Simulation summary

delafossite CuCoO2, element: O, hole: whole; r²SCAN; energy of the first peak relative to the first inflection point 0.5 eV
TiRuO4 (space group Cmmm); r²SCAN; energy of the first peak relative to the first inflection point 1.4 eV